formula	space group	case	method	calculated bandgap energy [eV]
SiSn	Pnnm	-	HSEsol	1.0
HfZr3N2(010)	Amm2	7.6 Å film	HSEsol	0.0